Formula  Space group  System  Functional  Remark  Substitution energy E$_{sub}$ [eV]
Ta$_3$Zn$_2$N  P4$_1$32  Nb$_{Ta}$ defect, site fraction 1/12  AM05  doubtful: it includes the strain energy of another functional's geometry  -0.08
Ta2PdSe6  C2/m  P substituting for Se (site 2 of 3), 1 in 18  r²SCAN+D3(BJ)  -  1.39
1T-TiSe2  P-3m1  Ir substituting for Ti, 1 in 9  optB88-vdW  doubtful: it includes the strain energy of another functional's geometry  3.16
CaHfN$_2$  R$\bar{3}$m  Mg$_{Ca}$ defect, site fraction 1/16  DFT-PBEsol  -  1.00
Ba$_2$Sr$_3$InGa$_5$  P$\bar{6}$m2  Y$_{Sr}$ defect (14-fold site), site fraction 1/12  DFT-r2SCAN  -  0.08
Sr$_2$Ru$_2$As$_2$N  C2/m  Sb$_{As}$ defect, site fraction 1/8  DFT-HSE06  doubtful: it includes the strain energy of another functional's geometry  0.64
BaMg$_2$SbBi  P3m1  Te$_{Sb}$ defect, site fraction 1/9  PBEsol+D3(BJ)  doubtful: it includes the strain energy of another functional's geometry  -0.34
Fe$_5$Pt$_4$Ni$_4$  P$\bar{1}$  Co$_{Fe}$ defect (next to 4 Fe, 3 Ni and 5 Pt), site fraction 1/10  DFT-PBEsol  -  0.11